Q: What does PBEsol give for cubic Ni2CuZn (Fm-3m) (fixed Ni2CuSn cell)?
A: The net magnetic moment μ is 0.00 Bohr magnetons per atom.

Task: estimate the HISS result for trigonal Ti2TaV3C4 (P-3m1) (at 12 GPa) (remark: doubtful: the cell isn't fully relaxed).
Answer: calculated band-gap energy 0.00 eV